Computed values

LuBi2O4I (P4/mmm) by r2SCAN shifted to the HSE06 gap+SOC => static refractive index n(0) 2.50, clamped-ion dielectric permittivity ε(∞) 6.23, real part of the complex refractive index at 589 nm 2.75, double refraction at long wavelengths 0.100, refractive-index anisotropy at 589 nm 0.198, E_onset (direct absorption, α = 1/μm) 2.14 eV
LiNaRb₂Se₂ (Ibam, No. 72) by r2SCAN+rVV10 shifted to the HSE06 gap => static refractive index n(0) 1.96, clamped-ion dielectric permittivity ε(∞) 3.82, real part of the complex refractive index at 589 nm 2.04, double refraction at long wavelengths 0.016, refractive-index anisotropy at 589 nm 0.019, Vd 14
BeKP₃O₉ (P2₁2₁2₁, No. 19) by r2SCAN shifted to the HSE06 gap => static refractive index n(0) 1.51, clamped-ion dielectric permittivity ε(∞) 2.29, real part of the complex refractive index at 589 nm 1.52, double refraction at long wavelengths 0.017, refractive-index anisotropy at 589 nm 0.017, Vd 87
double perovskite UMgBa₂O₆ by r2SCAN shifted to the HSE06 gap+SOC => static refractive index n(0) 1.98, clamped-ion dielectric permittivity ε(∞) 3.93, real part of the complex refractive index at 589 nm 2.02, Vd 34, E_onset (direct absorption, α = 1/μm) 3.87 eV, calculated energy difference ΔE (absorption onset minus band gap) 0.23 eV
Ni₂P₃O₁₀ (P2₁/m, No. 11) by r2SCAN+U shifted to the HSE06 gap => static refractive index n(0) 2.28, clamped-ion dielectric permittivity ε(∞) 5.19, real part of the complex refractive index at 589 nm 1.33, double refraction at long wavelengths 0.759, refractive-index anisotropy at 589 nm 0.764, E_onset (direct absorption, α = 1/μm) 1.21 eV
ThLiKS₃ (Cmcm, No. 63) by r2SCAN+rVV10 shifted to the HSE06 gap => static refractive index n(0) 2.18, clamped-ion dielectric permittivity ε(∞) 4.74, real part of the complex refractive index at 589 nm 2.28, double refraction at long wavelengths 0.168, refractive-index anisotropy at 589 nm 0.200, Vd 16
AuTl₂RbO₂ (Pnnm, No. 58) by r2SCAN+rVV10 shifted to the HSE06 gap => static refractive index n(0) 2.42, clamped-ion dielectric permittivity ε(∞) 5.84, real part of the complex refractive index at 589 nm 2.63, double refraction at long wavelengths 0.139, refractive-index anisotropy at 589 nm 0.350, E_onset (direct absorption, α = 1/μm) 1.43 eV
8H-ZnS by r2SCAN shifted to the HSE06 gap => static refractive index n(0) 2.28, clamped-ion dielectric permittivity ε(∞) 5.21, real part of the complex refractive index at 589 nm 2.37, double refraction at long wavelengths 0.004, refractive-index anisotropy at 589 nm 0.005, Vd 20; vs experimental value: ZnS (cubic, F-43m): refractive index = 2.4 (at 632 nm, 298 K); ZnS (phase not stated): electronic permittivity = 5.2 (optical dielectric constant); ZnS (wurtzite, P63mc): size of the birefringence = 0.02
Li₄Mn₃SbP₄O₁₆ (P1, No. 1) by r2SCAN+U shifted to the HSE06 gap => static refractive index n(0) 1.75, clamped-ion dielectric permittivity ε(∞) 3.06, real part of the complex refractive index at 589 nm 1.78, double refraction at long wavelengths 0.038, refractive-index anisotropy at 589 nm 0.051, E_onset (direct absorption, α = 1/μm) 3.42 eV
KBa₄B₃O₉ (Ama2, No. 40) by r2SCAN shifted to the HSE06 gap => static refractive index n(0) 1.74, clamped-ion dielectric permittivity ε(∞) 3.02, real part of the complex refractive index at 589 nm 1.76, double refraction at long wavelengths 0.025, refractive-index anisotropy at 589 nm 0.026, Vd 53
RbU(SO4)2 (P63/mmc) by r2SCAN+U shifted to the HSE06 gap => static refractive index n(0) 1.70, clamped-ion dielectric permittivity ε(∞) 2.88, real part of the complex refractive index at 589 nm 1.72, double refraction at long wavelengths 0.012, refractive-index anisotropy at 589 nm 0.014, Vd 42
IrScAcO₆ (P312, No. 149) by r2SCAN shifted to the HSE06 gap => static refractive index n(0) 2.33, clamped-ion dielectric permittivity ε(∞) 5.43, real part of the complex refractive index at 589 nm 2.72, double refraction at long wavelengths 0.043, refractive-index anisotropy at 589 nm 0.145, E_onset (direct absorption, α = 1/μm) 2.22 eV
CaCeInCl6 (P-31c) by r2SCAN+U shifted to the HSE06 gap => static refractive index n(0) 1.66, clamped-ion dielectric permittivity ε(∞) 2.77, real part of the complex refractive index at 589 nm 1.69, double refraction at long wavelengths 0.017, refractive-index anisotropy at 589 nm 0.017, Vd 41
ZrCu₂F₈ (I222, No. 23) by r2SCAN shifted to the HSE06 gap => static refractive index n(0) 1.52, clamped-ion dielectric permittivity ε(∞) 2.32, real part of the complex refractive index at 589 nm 1.53, double refraction at long wavelengths 0.037, refractive-index anisotropy at 589 nm 0.039, Vd 73
AgFr₅O₂Se (P4/mmm, No. 123) by r2SCAN+rVV10 shifted to the HSE06 gap => static refractive index n(0) 1.94, clamped-ion dielectric permittivity ε(∞) 3.77, real part of the complex refractive index at 589 nm 2.05, double refraction at long wavelengths 0.051, refractive-index anisotropy at 589 nm 0.069, E_onset (direct absorption, α = 1/μm) 2.83 eV
ReK₂F₈ (Pnma, No. 62) by r2SCAN shifted to the HSE06 gap => static refractive index n(0) 1.57, clamped-ion dielectric permittivity ε(∞) 2.47, real part of the complex refractive index at 589 nm 1.59, double refraction at long wavelengths 0.022, refractive-index anisotropy at 589 nm 0.023, Vd 55
BiYO₃ (Pnma, No. 62) by r2SCAN shifted to the HSE06 gap => static refractive index n(0) 2.23, clamped-ion dielectric permittivity ε(∞) 4.97, real part of the complex refractive index at 589 nm 2.31, double refraction at long wavelengths 0.070, refractive-index anisotropy at 589 nm 0.076, Vd 22
ScY₂N₃ (P3̄m1, No. 164) by r2SCAN shifted to the HSE06 gap => static refractive index n(0) 2.92, clamped-ion dielectric permittivity ε(∞) 8.50, real part of the complex refractive index at 589 nm 3.25, double refraction at long wavelengths 0.014, refractive-index anisotropy at 589 nm 0.021, E_onset (direct absorption, α = 1/μm) 1.65 eV
stannite-type SnFeCu₂Se₄ by r2SCAN shifted to the HSE06 gap => static refractive index n(0) 3.34, clamped-ion dielectric permittivity ε(∞) 11.1, real part of the complex refractive index at 589 nm 3.25, double refraction at long wavelengths 0.115, refractive-index anisotropy at 589 nm 0.979, E_onset (direct absorption, α = 1/μm) 1.07 eV
GaP (P42/mnm) by r2SCAN shifted to the HSE06 gap => static refractive index n(0) 2.91, clamped-ion dielectric permittivity ε(∞) 8.47, real part of the complex refractive index at 589 nm 3.19, double refraction at long wavelengths 0.073, refractive-index anisotropy at 589 nm 0.140, E_onset (direct absorption, α = 1/μm) 2.71 eV; vs experimental value: GaP (F-43m): refractive index = 3.45 (at 560 nm), electronic permittivity = 9.1 (optical dielectric constant)
Li₂NaI₂Br (Cmc2₁, No. 36) by r2SCAN shifted to the HSE06 gap+SOC => static refractive index n(0) 1.72, clamped-ion dielectric permittivity ε(∞) 2.96, real part of the complex refractive index at 589 nm 1.76, double refraction at long wavelengths 0.012, refractive-index anisotropy at 589 nm 0.014, Vd 29
spinel In₂CdSe₄ by r2SCAN+rVV10 shifted to the HSE06 gap => static refractive index n(0) 2.79, clamped-ion dielectric permittivity ε(∞) 7.76, real part of the complex refractive index at 589 nm 3.04, E_onset (direct absorption, α = 1/μm) 1.50 eV, calculated energy difference ΔE (absorption onset minus band gap) 0.36 eV, E_onset (direct absorption, α = 10/μm) 2.80 eV
PbCsPS₄ (Pnma, No. 62) by r2SCAN+rVV10 shifted to the HSE06 gap => static refractive index n(0) 2.31, clamped-ion dielectric permittivity ε(∞) 5.34, real part of the complex refractive index at 589 nm 2.43, double refraction at long wavelengths 0.079, refractive-index anisotropy at 589 nm 0.117, Vd 14
CuGdCaTeSe₂ (Cmcm, No. 63) by r2SCAN+rVV10 shifted to the HSE06 gap => static refractive index n(0) 2.72, clamped-ion dielectric permittivity ε(∞) 7.38, real part of the complex refractive index at 589 nm 3.04, double refraction at long wavelengths 0.081, refractive-index anisotropy at 589 nm 0.106, E_onset (direct absorption, α = 1/μm) 2.21 eV
Bi₂TeSCl₂ (P3m1, No. 156) by r2SCAN shifted to the HSE06 gap+SOC => static refractive index n(0) 3.08, clamped-ion dielectric permittivity ε(∞) 9.48, real part of the complex refractive index at 589 nm 3.31, double refraction at long wavelengths 0.504, refractive-index anisotropy at 589 nm 0.492, E_onset (direct absorption, α = 1/μm) 0.74 eV
GaInCu₂Te₄ (I4̄2m, No. 121) by r2SCAN+rVV10 shifted to the HSE06 gap => static refractive index n(0) 3.24, clamped-ion dielectric permittivity ε(∞) 10.5, real part of the complex refractive index at 589 nm 3.77, double refraction at long wavelengths 0.123, refractive-index anisotropy at 589 nm 0.337, E_onset (direct absorption, α = 1/μm) 0.90 eV
CuCs₂Cl₇ (I4/mmm, No. 139) by r2SCAN+rVV10 shifted to the HSE06 gap => static refractive index n(0) 2.27, clamped-ion dielectric permittivity ε(∞) 5.16, real part of the complex refractive index at 589 nm 2.54, double refraction at long wavelengths 0.059, refractive-index anisotropy at 589 nm 0.389, E_onset (direct absorption, α = 1/μm) 1.78 eV
MoBe₂CsF₈ (R3̄, No. 148) by r2SCAN+U shifted to the HSE06 gap => static refractive index n(0) 1.47, clamped-ion dielectric permittivity ε(∞) 2.15, real part of the complex refractive index at 589 nm 1.48, double refraction at long wavelengths 0.003, refractive-index anisotropy at 589 nm 0.003, Vd 74
VFrOCl₄ (C2, No. 5) by r2SCAN+U+rVV10 shifted to the HSE06 gap => static refractive index n(0) 1.91, clamped-ion dielectric permittivity ε(∞) 3.66, real part of the complex refractive index at 589 nm 2.02, double refraction at long wavelengths 0.169, refractive-index anisotropy at 589 nm 0.285, E_onset (direct absorption, α = 1/μm) 2.66 eV
UBi₃Na₃S₈ (R3̄m, No. 166) by r2SCAN+rVV10 shifted to the HSE06 gap => static refractive index n(0) 2.54, clamped-ion dielectric permittivity ε(∞) 6.45, real part of the complex refractive index at 589 nm 2.69, double refraction at long wavelengths 0.244, refractive-index anisotropy at 589 nm 0.301, E_onset (direct absorption, α = 1/μm) 2.84 eV
CdBrCl (P3m1) by r2SCAN+rVV10 shifted to the HSE06 gap => static refractive index n(0) 1.93, clamped-ion dielectric permittivity ε(∞) 3.72, real part of the complex refractive index at 589 nm 1.97, double refraction at long wavelengths 0.039, refractive-index anisotropy at 589 nm 0.042, Vd 30
K3AsSe3 (P213) by r2SCAN+rVV10 shifted to the HSE06 gap => static refractive index n(0) 2.09, clamped-ion dielectric permittivity ε(∞) 4.36, real part of the complex refractive index at 589 nm 2.22, Vd 9.2, E_onset (direct absorption, α = 1/μm) 3.01 eV, calculated energy difference ΔE (absorption onset minus band gap) 0.01 eV